Calculated properties

| Compound | System | Functional | Remark | C 1s binding energy (referenced to the vacuum level of the adsorbate-free surface, calibrated to one measured line) [eV] |
|---|---|---|---|---|
| α-cristobalite SiO2(101) with 4.9 single silanols per nm² | C atom (bonded to 3 H and C; one of 3 alike) of intact adsorbed Y(MeCp)3, coverage 0.61 per nm² | r2SCAN ΔSCF on r2SCAN+rVV10 geometries | its lab check passed, but had no case like this | 290.11 |